first-order saddle point for AlH(CH3)2 + CH3CH(CH3)OH -> AlH(CH3CH(CH3)O)(CH3) + CH4 in the gas phase (protolysis step), reaction path with spin multiplicity 1 by ωB97X-D3(BJ) => distance between the H and C atoms of the bond being made 1.47 Å, Mayer bond order of the developing hydrogen–carbon bond 0.39
reactant complex (RC) for Al(CH3)2Cl + CH3C(O)OH → Al(CH3C(O)O)(CH3)Cl + CH4 (protolysis, gas phase), spin-zero state by ωB97X-D3(BJ) => H-C bond distance (bond that forms during the reaction) 4.12 Å, H-C Mayer bond order (bond formed by the reaction) 0.00
transition state of the gas-phase protolysis NiCp2 + CH3SH → Ni(CH3S)Cp + CpH, along the triplet reaction coordinate by ωB97X-D3(BJ) => distance between the H and C atoms of the bond being made 1.34 Å, Mayer bond order of the developing hydrogen–carbon bond 0.48
gas-phase protonolysis TS for Ta(CH3)3Cl2 + CH3SH → Ta(CH3S)(CH3)2Cl2 + CH4, reaction path with spin multiplicity 1 by ωB97X-D3(BJ) => distance between the H and C atoms of the bond being made 1.50 Å, Mayer bond order of the developing hydrogen–carbon bond 0.28
transition state of the gas-phase protolysis SiF2(CH3)(N(CH3)2) + HF → SiF3N(CH3)2 + CH4, reaction path with spin multiplicity 1 by ωB97X-D3(BJ) => distance between the H and C atoms of the bond being made 1.34 Å, Mayer bond order of the developing hydrogen–carbon bond 0.44
product complex of the gas-phase protolysis MgCp2 + HI → MgCpI + CpH, spin-zero state by ωB97X-D3(BJ) => H-C bond distance (bond that forms during the reaction) 1.10 Å, H-C Mayer bond order (bond formed by the reaction) 0.90
gas-phase protonolysis TS for SiCl(CH3)(NH2)2 + NH3 → SiCl(NH2)3 + CH4, reaction path with spin multiplicity 1 by ωB97X-D3(BJ) => distance between the H and C atoms of the bond being made 1.47 Å, Mayer bond order of the developing hydrogen–carbon bond 0.39
the reactant complex of the gas-phase protolysis MoCp2Cl2 + HCOOH → Mo(HCOO)CpCl2 + CpH, singlet by ωB97X-D3(BJ) => H-C bond distance (bond that forms during the reaction) 3.40 Å, H-C Mayer bond order (bond formed by the reaction) 0.00
activated complex in the gas-phase protolytic reaction Co(CH2CHCH2)(CO)3 + (CH3)3CNH2 → Co((CH3)3CNH)(CO)3 + CH3CHCH2, reaction path with spin multiplicity 1 by ωB97X-D3(BJ) => distance between the H and C atoms of the bond being made 1.33 Å, Mayer bond order of the developing hydrogen–carbon bond 0.62
the reactant complex of the gas-phase protolysis AlH(CH3)2 + CH3C(O)OH → AlH(CH3C(O)O)(CH3) + CH4, singlet by ωB97X-D3(BJ) => H-C bond distance (bond that forms during the reaction) 1.95 Å, H-C Mayer bond order (bond formed by the reaction) 0.13
the reactant complex of the gas-phase protolysis SiCl(CH3)2(N(CH3)2) + HCl → SiCl2(CH3)(N(CH3)2) + CH4, singlet by ωB97X-D3(BJ) => H-C bond distance (bond that forms during the reaction) 3.18 Å, H-C Mayer bond order (bond formed by the reaction) 0.00
the transition state of the gas-phase protolysis TaH(CH3)2Cl2 + H2 → TaH2(CH3)Cl2 + CH4, singlet path by ωB97X-D3(BJ) => distance between the H and C atoms of the bond being made 1.49 Å, Mayer bond order of the developing hydrogen–carbon bond 0.28
transition state of the gas-phase reaction Mo(MeCp)(CO)2(NO) + Si(NH2)4 → Mo(NHSi(NH2)3)(CO)2(NO) + MeCpH, singlet path; second reactant: a molecular model of an amino group; surface modeled: silicon nitride; MeCpH: 1-methylcyclopentadiene by ωB97X-V (remark: another of the model's groups binds in the highest saddle, which may lie too low) => distance between the H and C atoms of the bond being made 1.36 Å, Mayer bond order of the developing hydrogen–carbon bond 0.55
reactant complex of the gas-phase protolysis Ir(CH2CHCHCH2)Cp + HCl → Ir(CH2CHCHCH2)Cl + CpH, spin-zero state by ωB97X-D3(BJ) => H-C bond distance (bond that forms during the reaction) 2.72 Å, H-C Mayer bond order (bond formed by the reaction) 0.00
product complex of the gas-phase protolysis Ir(MeCp)(cod) + N2H4 → Ir(NH2NH)(cod) + MeCpH, singlet; MeCpH: 1-methylcyclopentadiene, cod: 1,5-cyclooctadiene by ωB97X-D3(BJ) => H-C bond distance (bond that forms during the reaction) 1.10 Å, H-C Mayer bond order (bond formed by the reaction) 0.92
the reactant complex of the gas-phase protolysis Ta(CH3)(OH)2Cl2 + H2O → Ta(OH)3Cl2 + CH4, singlet by ωB97X-D3(BJ) => H-C bond distance (bond that forms during the reaction) 2.67 Å, H-C Mayer bond order (bond formed by the reaction) 0.00